Computed values

a-SiO$_2$ with a free-OH surface coverage of 1.4 groups/nm², etch step (*O)3Si(OH) + HF(g) + HF(g) → (*O)3SiF + HF(g) + H2O(g) (HF replacing OH, with a second HF as the proton's relay), initial coordination shell of the reacting Si: 4 O at 1.62, 1.63, 1.65 and 1.66 Å, scissile bond 1.62 Å, supercell area 1.45 nm²
functional: HSE06-D3(BJ)//r2SCAN+rVV10 with a ωB97M-V cluster correction
remark: r2SCAN+rVV10 missed its lab check on barriers; a higher saddle may lie on the way; one patch of a glass that a learned potential made; one site of one small amorphous model; the surface is metastable, as it has a lower form
activation barrier (from the adsorbed state): 0.99 eV
transition-state energy (relative to the separated reactants): -0.30 eV
reverse barrier (from the adsorbed products): 0.55 eV
overall barrier (largest rise from any state to a later one, desorption included): 1.11 eV

bare Ir(111) surface, reaction SiMe3* → SiMe2* + Me* (further dissociation; following SiMe3(NMe2) → SiMe3* + NMe2*; the grafted Si is bonded to one Ir of the surface), 1.02 nm² supercell
functional: RPBE//r2SCAN+rVV10
remark: not checked against measurements
activation barrier (from the start of the path): 0.64 eV
reverse barrier: 0.20 eV

MoOCl$_4$-reacted AlN(0001) (N-H* → N-MoOCl$_3$*, HCl byproduct) with an initial termination of NH$_2$ on 3/4 and NH$_3$ on 1/4 of the top Al sites, reaction MoOCl3* + H2 → MoHCl3(OH)*, surface cell area 1.00 nm²
functional: ωB97M-V//r2SCAN+rVV10
remark: not checked against measurements; the polar slab has an unscreened field; the precursor's own reaction is doubtful; the reference surface relaxed to a lower form
activation barrier (from the adsorbed state): 2.25 eV
transition-state energy (relative to the separated reactants): 2.12 eV
reaction energy (from the separated reactants to the adsorbed products): 0.37 eV

(0001) face of 4H-SiC with one hydrogen atom bonded to every surface silicon atom, etch step (*C)3SiH + H2O(g) → (*C)3Si(OH) + H2(g) (H2O replacing H), cell area 0.98 nm²
functional: RPBE//r2SCAN+rVV10
remark: r2SCAN+rVV10 missed its lab check on barriers; on the hexagonally stacked one of this polytype's two terraces
activation barrier (from the adsorbed state): 2.00 eV
transition-state energy (relative to the separated reactants): 2.02 eV
reverse barrier (from the adsorbed products): 2.63 eV

otherwise H-covered Si(110), reaction CH3* + H* → CH4(g) (recombinative desorption) at two bonded surface atoms (Ge-CH3 and Ge-H), 1.25 nm² cell
functional: HSE06-D3(BJ)//r2SCAN+rVV10
remark: r2SCAN+rVV10 missed its lab check on barriers
activation barrier (from the start of the path): 2.67 eV
reverse barrier (from the adsorbed products): 1.74 eV

otherwise Cl-covered Ge(001)-2×1, reaction Ge2H6(g) → GeH3* + GeH3* (dissociative adsorption) at the two atoms of one dimer (bare Ge and bare Ge), 2.56 nm² cell
functional: r2SCAN+rVV10
remark: this method missed its lab check on barriers; a lower path may exist
activation barrier (from the adsorbed state): 1.03 eV
transition-state energy (relative to the separated reactants): 0.17 eV
reverse barrier: 2.40 eV

Mo(110) whose terrace holds 3.6 Cl atoms per nm², etch step *MoCl + *Cl → MoCl2(g) (the Mo is an adatom, and takes Cl from the terrace), 1.12 nm² supercell
functional: RPBE//r2SCAN+rVV10
remark: not checked against measurements; a lower path may exist
activation barrier: 0.89 eV
reverse barrier (from the adsorbed products): 0.89 eV

SrF$_2$(111) slab, ligand transfer F* + Si(CH3)4 → CH3* + SiF(CH3)3, which hands CH3 to a top Sr atom (originally bonded to 7 F), 1.29 nm² supercell
functional: ωB97M-V//r2SCAN+rVV10
remark: r2SCAN+rVV10 missed its lab check on barriers
activation barrier (from the adsorbed state): 2.53 eV
transition-state energy (relative to the separated reactants): 2.16 eV
reverse barrier (from the adsorbed products): 1.21 eV
overall barrier (largest rise from any state to a later one, desorption included): 2.53 eV

pristine Co(0001), reaction C2H3O2* → C2H3O* + O* at a full inhibitor layer of acetic acid (bound by AcOH → C2H3O2* + ½ H2; 6.8 per nm²), surface cell area 1.47 nm²
functional: optB88-vdW//r2SCAN+rVV10
remark: r2SCAN+rVV10 missed its lab check on layers' densities and losses; other bonds change too
activation barrier: 1.11 eV

amorphous HfO$_2$ film surface with an areal OH density of 6.7/nm², reaction C4H10O3P* + H* → BuPO3H2 at a full inhibitor layer of butylphosphonic acid (bound by BuPO3H2 + OH* → PC4H10O3* + H2O; 3.3 per nm²), surface cell area 1.19 nm²
functional: ωB97M-V//r2SCAN+rVV10
remark: r2SCAN+rVV10 missed its lab check on layers' densities and losses; an unconfirmed saddle; one patch of a glass that a learned potential made; other bonds change too
activation barrier: 0.87 eV

bare TiN(100) surface, reaction InCp → C5H4In* + H* (by C-H scission, with the H going to the surface's N; InCp = (cyclopentadienyl)indium), surface cell area 1.16 nm²
functional: rev-vdW-DF2//r2SCAN+rVV10
remark: r2SCAN+rVV10 missed its lab check on barriers; its electronic state is in doubt
activation barrier (from the adsorbed state): 1.21 eV
transition-state energy (relative to the separated reactants): 0.55 eV

H-terminated Si(100)-(2×1), one H per surface dimer atom, reaction Si-H* + HfI4 → Si-HfI3* + HI, surface cell area 1.18 nm²
functional: r2SCAN+rVV10
remark: this method missed its lab check on barriers
activation barrier (from the adsorbed state): 1.72 eV
transition-state energy (relative to the separated reactants): 1.26 eV

organosilicate glass (SiCOH) with two methyl groups to three Si (modelled as Si27C18O45H54), reaction Si-CH3 + H2S → Si-SH + CH4 of one molecule with one Si-CH3 bond, at the bond with the lowest transition state found
functional: PBE0-D3(BJ) on r2SCAN+rVV10 geometries
remark: barely checked against measurements; the glass is a bond-switching model; probably about 0.2 eV too low, to judge by coupled cluster on molecules
activation barrier (from the molecule's lowest state beside the bond): 2.24 eV

pristine Cu(111), reaction CH3S* + H2O → MeSH + OH* at a full inhibitor layer of methanethiol (bound by MeSH → CH3S* + ½ H2; 6.1 per nm²), surface cell area 1.48 nm²
functional: rev-vdW-DF2//r2SCAN+rVV10
remark: r2SCAN+rVV10 missed its lab check on layers' densities and losses; a higher saddle may lie on the way; a lower path may exist
activation barrier (from the adsorbed state): 0.94 eV
transition-state energy (relative to the separated reactants): 0.69 eV

H-passivated Si$_{0.75}$Ge$_{0.25}$(001)-2×1, except at the reaction site, pseudomorphic to Si with −1.0% in-plane strain, reaction SiHCl3(g) → SiHCl2* + Cl* (dissociative adsorption) at the two atoms of one dimer (bare Ge and bare Ge), 2.36 nm² supercell
functional: rev-vdW-DF2//r2SCAN+rVV10
remark: r2SCAN+rVV10 missed its lab check on barriers; one random arrangement of the alloy
activation barrier (from the adsorbed state): 0.46 eV
transition-state energy (relative to the separated reactants): 0.07 eV
reverse barrier: 1.51 eV
overall barrier (largest rise from any state to a later one): 0.46 eV

bare NiSi(010), in the setting Pnma, whose b is the shortest axis, reaction aniline → NHPh* + H* (by N-H scission), 1.13 nm² cell
functional: rev-vdW-DF2//r2SCAN+rVV10
remark: r2SCAN+rVV10 missed its lab check on barriers; the slab has a lower form
activation barrier (from the adsorbed state): 0.94 eV
transition-state energy (relative to the separated reactants): -0.98 eV